Calculated properties

ligand-transfer intermediate in the gas-phase reaction MoO2Br2 + TiCl4 → MoO2BrCl + TiBrCl3, singlet, whose only reacting bonds are the old Mo-Br and the new Mo-Cl, off the path / PW6B95-D3(BJ)//ωB97X-D3(BJ) (remark: not checked against measurements) / enthalpy at 298 K relative to the separated reactants: -9.8 kJ/mol
a-InGaZnO4 terminated by OH at an areal density of 6.9 nm⁻², band of the bend of OH bonded to Ga and Mo (mixed with the Mo-Cl stretch of Cl bonded to Mo; the lower in wavenumber of 2 such; one mode per cell) at the reacting site after the step O-H* + MoO2Cl2 → O-MoO2Cl* + HCl, 1.2 nm² cell / DFT-PBEsol (remark: not checked against measurements; one small patch, and a learned potential made the glass; the product may have lower forms; less sure, as it couples to atoms that were held; rough, from few k-points) / infrared intensity (per cell, summed over both in-plane directions): 15 km/mol
second transition state in the aqueous cleavage of the Ti-O bond of Ti(OH)3-OTi(OH)3 (a cluster model of TiO2) by acetic acid, 3 further explicit waters, etchant at 1 mol/L, a path on which the metal first binds the new group; at this point: H transfer / ωB97M-V/SMD//B3LYP-D4 / Ti-O Wiberg bond order (bond to the leaving group): 0.39 / intrinsic atomic orbital charge on the central Ti: 1.47 e / intrinsic atomic orbital charge on the leaving O: -0.79 e
WS2 6-layer with stacking sequence AbA/BcB/AbA/CaC/AbA/BcB, sites lettered from the bottom, anions in capitals / rev-vdW-DF2 with spin-orbit coupling (remark: not checked against measurements) / valence band maximum relative to the vacuum above (at Γ): -5.395 eV / share of the valence band maximum on layer 1 from the bottom: 8 % / share of the valence band maximum on layer 2 from the bottom: 33 % / share of the valence band maximum on layer 3 from the bottom: 31 % / share of the valence band maximum on layer 4 from the bottom: 17 % / share of the valence band maximum on layer 5 from the bottom: 9 %
cubic BN (F-43m) with C on 3.12% of the N sites (2.7×10²¹ cm⁻³), periodic array of neutral dopants, at the undoped r2SCAN lattice, site symmetry -43m, no spin-orbit coupling / HSE06 on r²SCAN geometries (remark: not checked against measurements) / calculated band gap of the undoped host: 5.785 eV
beryllium interstitial in amorphous Ni55W45, relaxed from the largest voids, mean over sites / DFT-r2SCAN (remark: this method missed its lab check; a learned potential made the glass; single hops understate the barrier to diffusion) / barrier of the easiest single hop: 1.29 eV
amorphous InGaZnO_x (In/Ga/Zn molar ratio 10/1/1), O atom (neighbours In at 2.07 Å (which has 5 O), In at 2.08 Å (5 O), In at 2.17 Å (6 O); 2.62 Å from the defect) at an O vacancy (charge 0; the missing O was bonded to 3 In and 1 Zn; nearest metals In at 2.1 Å, In at 2.1 Å, Zn at 2.6 Å, In at 2.9 Å and Zn at 3.7 Å) / LAK ΔSCF on r²SCAN geometries (remark: not checked against measurements; a learned potential made the glass) / core-level O 1s binding-energy shift (relative to its element's mean in the defect-free film): -0.11 eV
zinc-blende aluminum arsenide (F-43m, no. 216), Al_As, net spin 3 μB at charge +1 and 2 μB at charge 0 / r²SCAN + one-dimensional multiphonon theory with HSE06 coupling (remark: from an extrapolated curve; such values missed their lab check badly, and real capture can be far faster) / direct multiphonon capture cross-section at 300 K (hole capture at charge 0): 9.7e-16 cm²
monoclinic zirconium dioxide, B_Zr, charge -1, B relaxed off the site, like an interstitial beside a vacancy / HSE06 (partly with r²SCAN force constants) + T-matrix (remark: not checked against measurements; the defect's scattering is probably a little low; a charged defect's resonance can depend on the cell's size; the host's anharmonic force constants fit less well than usual) / lowest resonant phonon-scattering frequency (sharp or broad, from the scattering phase shifts): 5.9 THz
amorphous indium zinc oxide with an atomic In:Zn ratio of 1:1, O atom (of those within 4 Å) whose 1s level changes most at an O vacancy (charge +2) / LAK with a full core hole on r²SCAN geometries (remark: such values missed their lab check; a learned potential made the glass; some sites aren't minima in HSE06; some sites include a lasting rearrangement of the glass) / onset of the O K-edge absorption (where the cross-section reaches 0.25 Mb, with 1 eV broadening, calibrated to ZnO's measured peak, mean over 32 sites): 531.27 eV / onset of the O K-edge absorption (where the cross-section reaches 0.25 Mb, with 1 eV broadening, calibrated to ZnO's measured peak, lowest of 32 sites): 530.06 eV / onset of the O K-edge absorption (where the cross-section reaches 0.25 Mb, with 1 eV broadening, calibrated to ZnO's measured peak, highest of 32 sites): 532.11 eV / scatter (1σ) of the onset of the O K-edge absorption (over 32 sites): 0.42 eV / onset of the O K-edge absorption (where the cross-section reaches 0.25 Mb, with 1 eV broadening, calibrated to ZnO's measured peak, mean over the 9 sites where it's bonded to 2 In and 2 Zn): 531.38 eV / onset of the O K-edge absorption (where the cross-section reaches 0.25 Mb, with 1 eV broadening, calibrated to ZnO's measured peak, mean over the 4 sites where it's bonded to 3 In): 530.95 eV
one Sr atom on suspended single-layer 1H-WS2 with two adjacent S2 double vacancies, each an empty column, at the transition state for passing through / r²SCAN+rVV10 / distance from the sheet's mid-plane: 0.00 Å / Bader charge of Sr: 1.31 e / Hirshfeld moment of Sr: 0.12 μB / net spin moment: 0.0 μB / shortest Sr-W distance: 2.75 Å / shortest Sr-S distance: 3.05 Å
1 ML H(fcc)/Ru(0001), Al atom (bonded to H and 2 C, and to 2 Ru of the surface) of intact adsorbed AlHMe2, coverage 0.99 per nm² / r²SCAN ΔSCF on r²SCAN+rVV10 geometries (remark: its lab check passed, but had no case like this; its calibration, in a metal, may not carry over; a bond of the surface opens) / core-level Al 2p3/2 binding energy (from the Fermi level, calibrated to one measured line): 72.47 eV